Simulation summary

| Crystal | Case | Theory | Remark | Isotropic component of the ¹⁷O hyperfine tensor [MHz] | Smallest-magnitude ¹⁷O A-tensor principal component [MHz] | ¹⁷O HFC tensor principal value of intermediate magnitude [MHz] | ¹⁷O hyperfine principal value (largest in magnitude) [MHz] |
|---|---|---|---|---|---|---|---|
| low-density amorphous structure of InGaZnO₄ at 5.53 grams per cubic centimetre | O atom (neighbours Ga at 1.85 Å (which has 4 O), Zn at 1.90 Å (5 O), Zn at 1.92 Å (3 O); 2.61 Å from the defect) at an O vacancy holding two H (charge +1; as two H on metals; the missing O was bonded to 1 Ga and 2 Zn; nearest metals Zn at 1.8 Å, Ga at 2.2 Å, Zn at 2.5 Å, Zn at 3.3 Å and Ga at 3.7 Å) | HSE06 on r2SCAN geometries | a learned potential made the glass; the structure isn't a minimum in HSE06; this form is never the stable one in HSE06 | -19.3 | 7.0 | 7.2 | -72.0 |
| amorphous In-Ga-Zn-O (In:Ga:Zn = 1:3:6) | O atom (neighbours Ga at 1.80 Å (which has 4 O), Zn at 1.91 Å (4 O), Zn at 2.00 Å (4 O); 2.57 Å from the defect) at interstitial H (charge 0; as H on metal; nearest metals Zn at 1.7 Å, Zn at 1.7 Å, Ga at 2.5 Å, Zn at 2.9 Å and In at 3.4 Å) | LAK on r2SCAN geometries | a learned potential made the glass; the structure isn't a minimum in HSE06; this form is never the stable one in HSE06 | -15.3 | -0.5 | -0.6 | -45.0 |